P2S5 [C2] by r2SCAN+rVV10 → enthalpy of formation -0.18 eV atom⁻¹ [experiment: P2S5 (P-1): formation enthalpy = -186 kJ/mol]
cubic ZnOs<sub>4</sub>Zr<sub>3</sub> [Im-3m, #229] by r²SCAN → density 13.82 g cm⁻³, cohesion energy 6.72 eV atom⁻¹, DOS(E<sub>F</sub>) 0.588 per eV per atom
U2TiC2 [Pm] by r²SCAN → density 13.08 g cm⁻³, formation energy with respect to competing phases 73 meV/atom, cohesion energy 6.64 eV atom⁻¹, DOS(E<sub>F</sub>) 0.90 per eV per atom
Zr2NI2 [P-3m1] by rev-vdW-DF2 → enthalpy of formation -1.22 eV atom⁻¹